{"compound": "wurtzite ZnS with Ca on 25% of the cation sites", "system": "stress-free, one quasi-random Zn36Ca12S48 cell, single domain", "method": "DFT (LDA)", "remark": "not checked against measurements", "clamped-film piezoelectric coefficient d33,f along c [pm/V]": 7.90}